{"formula": "methyl-terminated amorphous SiO2 with residual OH (2.8 Si-CH3 and 1.4 OH per nm²), a model of SiOCH", "case": "reaction C2H3O2* + NH3 → AcOH + NH2* at a full inhibitor layer of acetic acid (bound by AcOH + OH* → C2H3O2* + H2O; 0.7 per nm²), 1.45 nm² cell, gas at 10 Pa", "xc": "transition-state theory on ωB97M-V//r2SCAN+rVV10", "remark": "r2SCAN+rVV10 missed its lab check on layers' densities and losses; one patch of a glass that a learned potential made; the slab may have a lower form", "Arrhenius activation energy of the reaction from the adsorbed state at 250 °C [eV]": 0.64, "log k (base 10, k in s⁻¹) for the surface reaction from the adsorbed state at 250 °C": 6.4, "log10 kr (reverse reaction, kr in s⁻¹) at 250 °C": 7.6, "log10 of the fraction of impinging molecules that react at 250 °C": -8.8}